Compound & Symmetry & System & Method & Result \\
\hline
LuAgS$_2$ & I4$_1$md & - & DFT-HSE06 & computed least direct gap 3.30 eV; computed band gap with spin-orbit coupling 1.90 eV \\
KCaCrO4F & C2/c & - & DFT-r2SCAN & volume 16 Å³ per atom \\
Sr$_2$CuBi & Fm$\bar{3}$m & temperature: 300, bands: hse06, carriers: electrons, doping: 19 & AMSET without the carriers' screening of phonons (r2SCAN's bands fitted to HSE06's, with spin-orbit coupling) & Seebeck coefficient with 10¹⁹ electrons per cm³ at 300 K by AMSET -311 μV/K; ratio of the best axis's peak power factor with electrons at 300 K by AMSET to the worst axis's at that doping 1.0 \\
Cs$_4$SnO$_4$ & P2$_1$/c & - & DFT-r2SCAN & net magnetic moment 0.0 μB per atom \\
Sc$_3$AsSe$_2$ & R$\bar{3}$m & (01$\bar{1}$5)-oriented surface & DFT-r2SCAN & surface energy 0.9 J/m² \\
BaGe$_2$P$_2$ & P4$_2$mc & temperature: 300, bands: hse06, carriers: holes, doping: 19 & strained cells' stresses (r2SCAN+rVV10) & longitudinal modulus, as AMSET was given it 105 GPa \\
V$_5$WSi$_2$ & P$\bar{4}$m2 & - & DFT-r2SCAN & volume 13 Å³ per atom \\
2H-barium nickel trioxide & P6$_3$/mmc & - & r2SCAN+U+rVV10 & bulk modulus 104 GPa \\